| compound | symmetry | system | functional | calculated maximum bandgap in the neighbourhood of the Fermi energy [eV] | calculated energy gap between occupied and unoccupied states [eV] |
|---|---|---|---|---|---|
| rhombohedral Al4 In1 N2 P3 | R3m, No. 160 | substitutional arsenic on the phosphorus site (AsP) (site 2 of 3), x_As = 4.76% | DFT-HSE06 | 0.488 | 0.488 |